ordered Cd0.125Hg0.5Zn0.375Se (R3m) / HSE06 / computed smallest valence-to-conduction band gap at the same k-point: 0.555 eV / hole effective mass mh* harmonically averaged over directions: 0.238 m₀
ZnInPTe (R3m) / HSE06 / computed band gap: 1.24 eV